Simulation summary

When the (001) surface of CaZnF4 (space group I41/a) (5.5 Å film) is calculated with DFT-r2SCAN, the average nearest-neighbor distance ⟨d$_{NN}$⟩ is 1.970 Å, the separation of the film's two opposite outermost atomic planes is 4.593 Å and the shortest nearest-neighbor distance is 1.893 Å.
We ran DFT-PBE on the (001) MnP-type NiSi surface (13.8 Å thin film) and found that its electronic density of states near the Fermi level (within about 0.2 eV) is 0.403 states/eV per atom.
When the (10-10) surface of hcp Pd (space group P63/mmc) (14.4 Å film) is calculated with revPBE, the vacuum work function is 5.03 eV. Measurements on Pd (Fm-3m) find a work function of 5.12 eV (given as chemical potential of solid metal).
When neutral V$_{Zn}$ in Mg2 O3 Zn1 (space group P-3m1) (cell size N$_{atoms}$ = 24) is calculated with HSEsol, the calculated max. energy gap near E$_F$ is 4.299 eV, the calculated gap between the highest occupied and lowest unoccupied levels is 0.000 eV, the net spin magnetic moment per cell is 2 Bohr magnetons and the largest atomic spin magnetic moment is 0.259 Bohr magnetons.
When the (10-10) surface of Hf2ZrC3 (space group P-3m1) (11.4 Å film) is calculated with MACE-MPA-0 (machine-learned potential), the surface energy per unit area is 3.60 J m⁻².
When neutral V$_{Be}$ (8-fold site) in Be5 Zr1 (space group P6/mmm) (54-atom supercell, Zr-rich conditions) is calculated with DFT-PBE, the formation energy is 2.24 eV.
We ran DFT-PBE on Si substituting for P in Ag5PS4Cl2 (space group Amm2) (1 in 4) (remark: doubtful: it includes the strain energy of another functional's geometry) and found that its substitution energy is -0.59 eV.
When AlGa3P2As2 (space group Pm) is calculated with vdW-DF, the mean atomic volume is 23.6 Å³ per atom.
When Mn$_{Ni}$ in beta-NiGa (on 1 of 16 sublattice sites) is calculated with DFT-r2SCAN (remark: doubtful), the substitution energy is 0.69 eV.
We ran SevenNet-l3i5 (machine-learned potential) on Hf4 O12 Sn1 Zr1 (space group I222) and found that its mean atomic volume is 25.2 Å³ per atom.
We ran DFT-PBE on the (11-20) Al3 Cu4 surface (space group R-3m) (4.0 Å thin film) and found that its vacuum work function is 4.13 eV.
When Sb$_{Ti}$ in tausonite (SrTiO$_3$) (on 1 of 7 sublattice sites) is calculated with DFT-r2SCAN, the substitution energy is 6.37 eV.
We ran DFT-PBEsol on C2 Hf3 N3 Nb2 (space group Imm2) and found that its mean atomic volume is 11.3 Å³ per atom.
We ran PET-OMat-S (machine-learned potential) on Al2 Ru4 Ta1 Ti1 (space group P4/mmm) and found that its mean atomic volume is 14.4 Å³ per atom.
We ran r²SCAN+rVV10 on Li2SrNb2O7 (space group Cmcm) and found that its calculated bandgap energy is 2.20 eV.
When Cl1 F3 Li4 (space group Pm-3m) is calculated with DFT-PBEsol (remark: doubtful: the cell and its end members may not have kept one structure), the energy of mixing ΔE$_{mix}$ (reference states: LiF and LiCl, both in space group Fm-3m) is 162.8 meV atom⁻¹.
When Cs$_{Rb}$ in Ag1 F3 Rb1 (space group I4/mcm) (on 1 of 6 sublattice sites) is calculated with DFT-PBEsol, the substitution energy is -0.09 eV.
We ran DFT-PBEsol on the (010) Mo3 Nb1 W2 surface (space group Amm2) (9.0 Å thin film) and found that its electronic density of states near the Fermi level (within about 0.2 eV) is 0.757 states/eV per atom.
We ran r²SCAN+D4 on the (11-20) As3 Ga2 In3 P2 surface (space group R3m) (6.2 Å thin film) (remark: doubtful: it includes the strain energy of another functional's geometry) and found that its surface energy per unit area is 0.76 J m⁻².
We ran DFT-PBE on the (10-10) surface of Ti3CN2 (space group P-3m1) (5.2 Å film) and found that its vacuum work function is 3.81 eV.
We ran DFT-PBE on Ba6 Ge1 O10 Si1 (space group I-42m) and found that its density is 5.693 g/cm3, its average nearest-neighbor distance ⟨d$_{NN}$⟩ is 2.160 Å, its a-axis length is 7.401 Å, its c-axis lattice parameter is 11.55 Å, its average distance d$_{avg}$ from Ge to the 4 nearest atoms is 1.778 Å and its average distance d$_{avg}$ from Si to the 4 nearest atoms is 1.662 Å.
We ran DFT-PBEsol on the (001) Ga1 S8 W4 surface (space group F-43m) (9.8 Å thin film) and found that its electronic density of states near the Fermi level (within about 0.2 eV) is 0.365 states/eV per atom.
When B4 Fe1 (space group Pnnm) is calculated with DFT-r2SCAN, the electronic density of states near the Fermi level (within about 0.2 eV) is 0.304 states/eV per atom.
When the (010) Ge2 S1 Te1 surface (space group Cm) (6.0 Å thin film) is calculated with optB88-vdW, the calculated bandgap energy is 0.82 eV.
When neutral V$_{N}$ (next to 4 Al) in Al2 Ga1 In3 N6 (space group P3m1) (cell size N$_{atoms}$ = 36) is calculated with DFT-PBE, the avg. 1NN radial relaxation around the defect (+ outward, − inward) is 0.108 Å and the max. displacement of host atoms is 0.177 Å.
When C1 Hf4 N2 (space group I-4m2) is calculated with DFT-PBEsol, the a-axis length is 4.519 Å and the c-axis lattice parameter is 9.117 Å.
When the (110) surface of CrFeRh2 (space group Pmmm) (4.2 Å film) is calculated with r²SCAN+rVV10, the electronic density of states near the Fermi level (within about 0.2 eV) is 1.067 states/eV per atom, the spin polarisation near the Fermi level is 17.78 % and the largest atomic spin magnetic moment is 3.293 Bohr magnetons.
When the (110) zincblende BP surface (space group F-43m) (4.8 Å thin film) is calculated with SevenNet-l3i5 (machine-learned potential), the surface energy per unit area is 1.43 J m⁻².
We ran DFT-PBEsol on the (100) surface of PtNiGe (space group Pmmn) (5.6 Å film) and found that its electronic density of states near the Fermi level (within about 0.2 eV) is 0.579 states/eV per atom.
When the (110) surface of rock-salt NaCl (space group Fm-3m) (16.1 Å film) is calculated with DFT-PBE, the surface energy per unit area is 0.32 J m⁻². Experiment gives NaCl (Fm-3m) a surface energy of 0.3 J/m² (experimental).
When As6 In10 P3 Sb1 (space group P1) is calculated with B3LYP (remark: doubtful: it includes the strain energy of another functional's geometry), the energy of mixing ΔE$_{mix}$ (reference states: In$_5$P$_2$As$_3$ and In$_5$Sb$_2$As$_3$, both in space group C2) is 7.651 meV atom⁻¹.
When the (100) surface of Ta5MoC6 (space group C2/m) (4.7 Å film) is calculated with DFT-PBEsol, the vacuum work function is 4.33 eV.